{"compound": "gas-phase dissociative electron attachment e⁻ + Zr(iPr)Cl3 → Zr(iPr)Cl2 + Cl⁻", "method": "CCSD(T)//ωB97X-D3(BJ)", "remark": "not checked against measurements", "thermochemical onset at 0 K [eV]": 1.54}
{"compound": "gas-phase dissociative ionization e⁻ + BMe2(NC4H8) → BMe(NC4H8)⁺ + CH3 + 2 e⁻", "system": "ligand: pyrrolidino", "method": "ωB97M-V//ωB97X-D3(BJ)", "remark": "not checked against measurements", "thermochemical onset at 0 K [eV]": 9.83}
{"compound": "the gas-phase dissociative electron attachment e⁻ + MnCpF → MnF⁻ + Cp", "method": "CCSD(T)//ωB97X-D3(BJ)", "remark": "not checked against measurements", "thermochemical onset at 0 K [eV]": 2.17}
{"compound": "the gas-phase dissociative electron attachment e⁻ + SbCl2(OtBu) → SbCl(OtBu)⁻ + Cl", "method": "CCSD(T)//ωB97X-D3(BJ)", "remark": "not checked against measurements", "thermochemical onset at 0 K [eV]": 1.94}
{"compound": "gas-phase ion-pair formation e⁻ + YH(NMe2)2 → Y(NMe2)2⁺ + H⁻ + e⁻", "method": "B2GP-PLYP-D3(BJ)//ωB97X-D3(BJ)", "remark": "not checked against measurements", "thermochemical onset at 0 K [eV]": 7.62}
{"compound": "gas-phase ion-pair formation e⁻ + Ta(NtBu)(NMe2)2 → Ta(NtBu)(NMe2)⁻ + NMe2⁺ (rearranged) + e⁻", "method": "B2GP-PLYP-D3(BJ)//ωB97X-D3(BJ)", "remark": "not checked against measurements", "thermochemical onset at 0 K [eV]": 9.21}
{"compound": "gas-phase dissociative electron attachment e⁻ + Co(CO)2(NO)(thf) → Co(CO)(NO)(thf)⁻ (as loosely held pieces) + CO", "system": "thf: tetrahydrofuran", "method": "r2SCAN-D4//ωB97X-D3(BJ)", "remark": "not checked against measurements", "thermochemical onset at 0 K [eV]": 0.89}
{"compound": "gas-phase ion-pair formation e⁻ + Ru(NH2)(hfac)(CO)2 → Ru(NH2)(CO)2⁺ + hfac⁻ + e⁻", "system": "hfac: hexafluoroacetylacetonato", "method": "r2SCAN-D4//ωB97X-D3(BJ)", "remark": "not checked against measurements; a ground state's spin is unsure", "thermochemical onset at 0 K [eV]": 7.71}